Computed values

Formula  Case  Method  Remark  BDE at 0 K [eV]
gas-phase dissociation MoCl₅(thf) → MoCl₅ + THF  thf: tetrahydrofuran  PBE0-D3(BJ)//ωB97X-D3(BJ)  not checked against measurements  0.84
gas-phase dissociation VCl3(OtBu) → VCl3 + OtBu  -  B2GP-PLYP-D3(BJ)//ωB97X-D3(BJ)  not checked against measurements  3.86
gas-phase dissociation Ti(MeCp)H3 → Ti(MeCp)H2 + H  -  ωB97M-V//ωB97X-D3(BJ)  not checked against measurements  2.31
gas-phase dissociation Zr(tBu)(OMe)3 → Zr(tBu)(OMe)2 + OCH3  -  PBE0-D3(BJ)//ωB97X-D3(BJ)  not checked against measurements  4.85
the gas-phase dissociation YCl3(thf) → YCl3 + THF  thf: tetrahydrofuran  PBE0-D3(BJ)//ωB97X-D3(BJ)  not checked against measurements  1.55
the gas-phase dissociation Ni(OH)(iPr-amd) → Ni(OH) + iPr-amd  iPr-amd: N,N'-diisopropylacetamidinato  r²SCAN-D4//ωB97X-D3(BJ)  not checked against measurements  3.88
gas-phase dissociation SeMe(OSiMe3) → SeMe + OSiMe3  -  PBE0-D3(BJ)//ωB97X-D3(BJ)  not checked against measurements  2.69